First-principles data

compound; symmetry; functional; average imaginary part of the interband relative permittivity (800–2500 nm)
ScInGe; Cmcm; r²SCAN; 37
Ba2Ir2Sn2B; C2/m; r²SCAN; 20
V2Ru3Ga; P4/mmm; r²SCAN; 26
Nb4Rh3Ir; No. 47; r²SCAN; 24
LaScIr; No. 62; r²SCAN; 35
Y2Rh3Au; R-3m; r²SCAN; 47
Y3Pd2Zn7; No. 166; r²SCAN; 49
Sr3Ti2NbO9; No. 164; r2SCAN+U; 0.10
Y3Pt12Sb; No. 123; r²SCAN; 33
MgAu2; No. 63; r²SCAN; 25
Ti3Mn2In; No. 123; r²SCAN; 27
ZrTa2Tc3; P4/mmm; r²SCAN; 14